{"compound": "rock-salt PbSe", "space_group": "Fm-3m", "system": "+4.5% uniaxial strain along [001]", "method": "PBEsol", "energy relative to the unstrained structure [meV/atom]": 19.95, "σ_uniaxial (tensile > 0) [GPa]": 4.604}
{"compound": "2H-LiNbS2", "system": "uniaxially strained by -1.5% along [0001]", "method": "PET-MAD-S 1.6 (machine-learned potential)", "energy relative to the unstrained structure [meV/atom]": 1.445, "σ_uniaxial (tensile > 0) [GPa]": -1.983}
{"compound": "6H-SiC", "space_group": "P6_3mc", "system": "uniaxial strain ∥ [0001]: +3%, transverse dimensions constant", "method": "Tersoff (force field)", "energy relative to the unstrained structure [meV/atom]": 15.30, "σ_uniaxial (tensile > 0) [GPa]": 15.80}
{"compound": "tetragonal ordered Sc0.5In0.5N", "space_group": "P4/mmm", "system": "biaxial ε_∥ = -2%, (001) plane", "method": "PBEsol", "energy relative to the unstrained structure [meV/atom]": 12.12, "average in-plane stress (tensile positive) [GPa]": -8.380}
{"compound": "AlBNAs", "space_group": "R3m", "system": "+2.4% biaxial strain in the (10-10) plane, other dimensions held", "method": "r2SCAN", "energy relative to the unstrained structure [meV/atom]": 17.12, "average in-plane stress (tensile positive) [GPa]": 8.862}
{"compound": "graphite (C)", "space_group": "P6_3/mmc", "system": "uniaxially strained by -1.5% along [11-20]", "method": "rev-vdW-DF2", "energy relative to the unstrained structure [meV/atom]": 6.450, "σ_uniaxial (tensile > 0) [GPa]": -15.69}
{"compound": "white tin (Sn)", "system": "(001) in-plane biaxial strain of +2%, no out-of-plane cell relaxation", "method": "PBE+D3(BJ)", "remark": "doubtful", "energy relative to the unstrained structure [meV/atom]": 8.743}
{"compound": "orthorhombic ordered Sn0.25Si0.75", "space_group": "Fmm2", "system": "biaxial ε_∥ = +0.5%, (001) plane", "method": "GFN1-xTB (tight binding)", "energy relative to the unstrained structure [meV/atom]": 0.417, "average in-plane stress (tensile positive) [GPa]": 0.540}
{"compound": "c-BN", "system": "biaxial ε_∥ = -3%, (110) plane", "method": "PET-MAD-S 1.6 (machine-learned potential)", "energy relative to the unstrained structure [meV/atom]": 34.13, "average in-plane stress (tensile positive) [GPa]": -32.77}
{"compound": "trigonal ordered Ge0.25Si0.75", "space_group": "P3m1", "system": "(0001) in-plane biaxial strain of -3%, no out-of-plane cell relaxation", "method": "PBEsol", "energy relative to the unstrained structure [meV/atom]": 27.98, "average in-plane stress (tensile positive) [GPa]": -7.706}
{"compound": "antifluorite Na2S", "space_group": "Fm-3m", "system": "(001) in-plane biaxial strain of +2%, no out-of-plane cell relaxation", "method": "PBEsol", "energy relative to the unstrained structure [meV/atom]": 3.435, "average in-plane stress (tensile positive) [GPa]": 1.337}
{"compound": "trigonal SrGaGeH", "space_group": "P3m1", "system": "(0001) in-plane biaxial strain of +1.5%, no out-of-plane cell relaxation", "method": "PET-OMAD-S+D3(BJ) (machine-learned potential)", "energy relative to the unstrained structure [meV/atom]": 4.131, "average in-plane stress (tensile positive) [GPa]": 2.411}
{"compound": "alpha-quartz SiO2", "system": "biaxial ε_∥ = -1.2%, (0001) plane", "method": "PBEsol", "energy relative to the unstrained structure [meV/atom]": 1.329, "average in-plane stress (tensile positive) [GPa]": -0.987}
{"compound": "BeZnS2", "space_group": "P-4m2", "system": "-3.6% uniaxial strain along [100]", "method": "PET-OMAD-S (machine-learned potential)", "energy relative to the unstrained structure [meV/atom]": 8.511, "σ_uniaxial (tensile > 0) [GPa]": -4.639}
{"compound": "rhombohedral ordered Sc0.5Ga0.5N", "space_group": "R-3m", "system": "(0001) in-plane biaxial strain of +1%, no out-of-plane cell relaxation", "method": "PET-MAD-S 1.6 (machine-learned potential)", "energy relative to the unstrained structure [meV/atom]": 3.726, "average in-plane stress (tensile positive) [GPa]": 5.650}
{"compound": "tetragonal PtS", "space_group": "P4_2/mmc", "system": "uniaxially strained by +1% along [001]", "method": "GFN1-xTB (tight binding)", "remark": "doubtful: it relaxed to a cell whose proportions differ from the given one's by over 8%", "energy relative to the unstrained structure [meV/atom]": 0.520, "σ_uniaxial (tensile > 0) [GPa]": 0.859}